{"compound": "KZnP", "space_group": "P63/mmc", "method": "r2SCAN", "NN Zn–P separation [Å]": 2.34, "NN K–Zn separation [Å]": 3.45}
{"compound": "Ca2Ga2SiO6(OH)2", "space_group": "I-42m", "method": "r2SCAN", "NN H–O separation [Å]": 0.96, "NN Si–O separation [Å]": 1.63, "NN Ga–O separation [Å]": 1.82, "NN Ca–O separation [Å]": 2.30}
{"compound": "Cd3Te2Se", "space_group": "Cc", "method": "r2SCAN+rVV10", "NN Cd–Se separation [Å]": 2.65, "NN Cd–Te separation [Å]": 2.81}
{"compound": "Th2SbN2", "space_group": "I4/mmm", "method": "r2SCAN", "NN Th–N separation [Å]": 2.33, "NN Th–Sb separation [Å]": 3.68}
{"compound": "K2NaCrF6", "space_group": "Fm-3m", "method": "r2SCAN+U", "NN Cr–F separation [Å]": 1.91, "NN Na–F separation [Å]": 2.21, "NN K–F separation [Å]": 2.92}
{"compound": "Co-åkermanite (Ca2CoSi2O7)", "method": "r2SCAN+U", "NN Si–O separation [Å]": 1.60, "NN Co–O separation [Å]": 1.95, "NN Ca–O separation [Å]": 2.39}
{"compound": "TiSn2O6", "space_group": "P42/mnm", "method": "r2SCAN", "NN Ti–O separation [Å]": 1.97, "NN Sn–O separation [Å]": 2.06}
{"compound": "BaMn2(PO4)2", "space_group": "R-3", "method": "r2SCAN+U", "NN P–O separation [Å]": 1.51, "NN Mn–O separation [Å]": 2.14, "NN Ba–O separation [Å]": 2.92}
{"compound": "Na6LiCd", "space_group": "C2/m", "method": "r2SCAN", "NN Na–Cd separation [Å]": 3.30, "NN Na–Li separation [Å]": 3.30, "nearest-neighbour Na–Na distance [Å]": 3.58}
{"compound": "NaLa(SO4)2", "space_group": "P-1", "method": "r2SCAN", "NN S–O separation [Å]": 1.47, "NN Na–O separation [Å]": 2.41, "NN La–O separation [Å]": 2.53}
{"compound": "In2ZrBr6", "space_group": "P4/mnc", "method": "r2SCAN+rVV10", "NN Zr–Br separation [Å]": 2.62, "NN In–Br separation [Å]": 3.36}
{"compound": "copper(II) hydrogen selenite", "space_group": "P21/c", "method": "r2SCAN+rVV10", "NN H–O separation [Å]": 1.00, "NN Se–O separation [Å]": 1.68, "NN Cu–O separation [Å]": 1.95}
{"compound": "MgRuO4", "space_group": "Pnc2", "method": "r2SCAN", "NN Ru–O separation [Å]": 1.84, "NN Mg–O separation [Å]": 2.01}
{"compound": "KNaSe", "space_group": "Pnma", "method": "r2SCAN+rVV10", "NN Na–Se separation [Å]": 2.91, "NN K–Se separation [Å]": 3.30}
{"compound": "In3AsS3", "space_group": "Cm", "method": "r2SCAN+rVV10", "NN In–S separation [Å]": 2.40, "NN In–As separation [Å]": 2.58}
{"compound": "magnesium tetraboride", "space_group": "Pnma", "method": "r2SCAN", "nearest-neighbour B–B distance [Å]": 1.68, "NN Mg–B separation [Å]": 2.36}
{"compound": "V3Rh", "space_group": "Pm-3n", "method": "r2SCAN", "nearest-neighbour V–V distance [Å]": 2.37, "NN V–Rh separation [Å]": 2.65}
{"compound": "antifluorite lithium oxide", "method": "r2SCAN", "NN Li–O separation [Å]": 1.98}
{"compound": "Sr2As", "space_group": "I4/mmm", "method": "r2SCAN+rVV10", "NN Sr–As separation [Å]": 3.12}
{"compound": "Ba2MgUO6", "space_group": "Fm-3m", "method": "r2SCAN", "NN U–O separation [Å]": 2.08, "NN Mg–O separation [Å]": 2.11, "NN Ba–O separation [Å]": 2.97}
{"compound": "chalcopyrite lithium indium diselenide", "method": "r2SCAN+rVV10", "NN Li–Se separation [Å]": 2.53, "NN In–Se separation [Å]": 2.59}
{"compound": "elpasolite Rb2NaYF6", "space_group": "Fm-3m", "method": "r2SCAN", "NN Y–F separation [Å]": 2.16, "NN Na–F separation [Å]": 2.25, "NN Rb–F separation [Å]": 3.12}
{"compound": "strontium sulfoaluminate", "space_group": "I-43m", "method": "r2SCAN", "NN S–O separation [Å]": 1.48, "NN Al–O separation [Å]": 1.74, "NN Sr–O separation [Å]": 2.42}
{"compound": "Ca3Al2Ge3O12 garnet", "method": "r2SCAN", "NN Ge–O separation [Å]": 1.76, "NN Al–O separation [Å]": 1.92, "NN Ca–O separation [Å]": 2.35}